1. MgAl2O4 (I-4): DFT-r2SCAN compression modulus 111 GPa; vs lab value: MgAl2O4 (spinel, Fd-3m): bulk modulus = 197.9 GPa (298 K, adiabatic, from single-crystal constants)
2. hexagonal Ba₄H₇ (P6₃/mmc): DFT-r2SCAN calculated E_gap 0.00 eV